Computed values

Task: estimate the r²SCAN on HSE06 geometries result for a lithium–indium defect pair (Li_i–In_Hf) in m-hafnium(IV) oxide (charge +1, spin 1/2, about C1 symmetry, nucleus: Hf with 7 O at 2.05 to 2.24 Å, 3.56 Å from the atom with the most spin).
Answer: net spin on the atom (in its Voronoi cell) -0.006 electrons